PBEsol + Landauer transport run on Ti on the Al site at the Σ3 (112)[1-10] symmetric tilt grain boundary of CsCl-type RuAl, solute coverage 1.15 atoms/nm² (remark: the same calculation in r2SCAN missed its lab check on pure metals' clean boundaries; may not be converged) finished: excess specific resistance relative to the clean boundary = 0.018 fΩ m², AR = 0.640 fΩ m², mean electron reflection probability = 46.7 %, Landauer conductance per unit cross-sectional area = 0.7286 ×10¹⁵ S/m²
r2SCAN + Landauer transport run on Mn at the Σ3 (111)[1-10] symmetric tilt grain boundary (coherent twin) in fcc Cu, substituting for Cu, 6.02 solute atoms per nm² (remark: this method missed its lab check on pure metals' clean boundaries; the solute hardly binds there; the solute's site lies off the boundary plane; what a magnetic solute adds depends strongly on the functional; may not be converged) finished: excess specific resistance relative to the clean boundary = 0.17 fΩ m², AR = 0.195 fΩ m², mean electron reflection probability = 17.9 %, Landauer conductance per unit cross-sectional area = 0.9163 ×10¹⁵ S/m²
LAK + Landauer transport run on Al_Ni at the 35.4° Σ27 (1 -4 1)/(-11 -4 5) asymmetric GB in NiAl (CsCl structure), lowest-energy configuration found, 1.92 antisites/nm² (remark: the same calculation in r2SCAN missed its lab check on pure metals' clean boundaries; includes any change in the boundary's own structure) finished: excess specific resistance relative to the clean boundary = -0.028 fΩ m²
PBEsol + SOC + Landauer transport run on titanium impurity at the Σ5 (210)[001] symmetric tilt boundary in fcc iridium, Ir-site substitution, solute areal density 1.21 nm⁻² (remark: the same calculation in r2SCAN missed its lab check on pure metals' clean boundaries; may not be converged) finished: excess specific resistance relative to the clean boundary = 0.083 fΩ m², AR = 0.579 fΩ m², mean electron reflection probability = 53.1 %, Landauer conductance per unit cross-sectional area = 0.9170 ×10¹⁵ S/m²
r2SCAN + Landauer transport run on fluorine at the asymmetric Σ75 (3 -4 0)/(2 -11 10) grain boundary with 52.2° misorientation in body-centered cubic molybdenum, lowest-energy configuration found, 2.69 solute atoms/nm² (remark: this method missed its lab check on pure metals' clean boundaries; the solute changed the boundary's structure; a lower structure may exist) finished: excess specific resistance relative to the clean boundary = 0.144 fΩ m², AR = 1.09 fΩ m², average reflection probability R for electrons incident from the (3 -4 0) grain = 56.5 %, average reflection probability R for electrons incident from the (2 -11 10) grain = 55.8 %, Landauer conductance per unit cross-sectional area = 0.5160 ×10¹⁵ S/m²
r2SCAN + Landauer transport run on H solute at the Σ9 (221)[1-10] STGB in fcc Rh, interstitial solute, areal density 2.31 nm⁻² (remark: this method missed its lab check on pure metals' clean boundaries; may not be converged) finished: excess specific resistance relative to the clean boundary = 0.003 fΩ m², AR = 0.407 fΩ m², mean electron reflection probability = 47.9 %, Landauer conductance per unit cross-sectional area = 1.175 ×10¹⁵ S/m²
LAK + Landauer transport run on C at the asymmetric 70° grain boundary (10 -6 -4 1)/(8 -6 -2 -9) in hcp Ru, lowest arrangement found, 3.97 solute atoms per nm² (remark: the same calculation in r2SCAN missed its lab check on pure metals' clean boundaries; the solute changed the boundary's structure) finished: excess specific resistance relative to the clean boundary = 0.018 fΩ m², AR = 0.783 fΩ m², average reflection probability R for electrons incident from the (10 -6 -4 1) grain = 52.5 %, average reflection probability R for electrons incident from the (8 -6 -2 -9) grain = 58.2 %, Landauer conductance per unit cross-sectional area = 0.7059 ×10¹⁵ S/m²
r2SCAN + Landauer transport run on Σ5 (210) symmetric tilt grain boundary about the [001] axis in L12 Al₃Sc, with Ta substituting for Sc, solute coverage 2.68 atoms/nm² (remark: this method missed its lab check on pure metals' clean boundaries; may not be converged) finished: excess specific resistance relative to the clean boundary = 0.45 fΩ m², AR = 1.99 fΩ m², mean electron reflection probability = 53.4 %, Landauer conductance per unit cross-sectional area = 0.2683 ×10¹⁵ S/m²
r2SCAN + Landauer transport run on (131) twin boundary containing interstitial H atoms in TiSi₂ (Strukturbericht C54), 1.37 nm⁻² solute, setting a < b < c (remark: this method missed its lab check on pure metals' clean boundaries; may not be converged) finished: excess specific resistance relative to the clean boundary = 0.020 fΩ m², AR = 1.97 fΩ m², mean electron reflection probability = 55.1 %, Landauer conductance per unit cross-sectional area = 0.2803 ×10¹⁵ S/m²
r2SCAN + Landauer transport run on Sn_Cu substitution at the (101)[010] STGB in θ-CuAl₂, solute coverage 1.08 atoms/nm² (remark: this method missed its lab check on pure metals' clean boundaries; a lower structure of the clean boundary exists; may not be converged) finished: excess specific resistance relative to the clean boundary = 0.119 fΩ m², AR = 0.787 fΩ m², mean electron reflection probability = 43.5 %, Landauer conductance per unit cross-sectional area = 0.5521 ×10¹⁵ S/m²
r2SCAN + Landauer transport run on Cl substituting for Si at the (110) twin boundary in MnP-type NiSi, 2.94 solute atoms per nm² (remark: this method missed its lab check on pure metals' clean boundaries) finished: excess specific resistance relative to the clean boundary = 0.77 fΩ m², AR = 1.94 fΩ m², mean electron reflection probability = 54.0 %, Landauer conductance per unit cross-sectional area = 0.2785 ×10¹⁵ S/m²
LAK + Landauer transport run on asymmetric Σ75 (3 -4 0)/(2 -11 10) coincidence site lattice boundary of 52.2° misorientation in CsCl-type IrAl with Al substituted for Ir, lowest-energy configuration found, 5.95 antisites/nm² (remark: the same calculation in r2SCAN missed its lab check on pure metals' clean boundaries; includes any change in the boundary's own structure; a lower structure may exist; may not be converged) finished: excess specific resistance relative to the clean boundary = 6.26 fΩ m²
PBEsol + Landauer transport run on Al substituting for Co at the Σ3 (112)[1-10] symmetric tilt grain boundary in fluorite CoSi2, solute coverage 2.89 atoms/nm² (remark: the same calculation in r2SCAN missed its lab check on pure metals' clean boundaries; the solute changed the boundary's structure; may not be converged) finished: excess specific resistance relative to the clean boundary = -0.15 fΩ m², AR = 1.45 fΩ m², mean electron reflection probability = 54.3 %, Landauer conductance per unit cross-sectional area = 0.3735 ×10¹⁵ S/m²